rev-vdW-DF2 predicts that the band of the rock of CH3 bonded to C (mixed with the rock of CH2 bonded to C and O; the 3rd highest in wavenumber of 3 such; one mode per cell) at the reacting site after the step O-H* + SiMe3(OEt) → O-SiMe2(OEt)* + CH4 on α-cristobalite SiO2(101) with 4.9 single silanols per nm² (1.6 nm² cell) (remark: such values missed their lab check in r2SCAN+rVV10; the product may have lower forms) has a harmonic frequency ω of 796 cm⁻¹.